First-principles data

Crystal, Symmetry, Theory, Energy above hull [meV/atom], Density [g/cm³], Formation energy with spin-orbit coupling [eV/atom]
Cs3Pb2CuF9, C2/m, r2SCAN+U, 14, 5.91, -2.559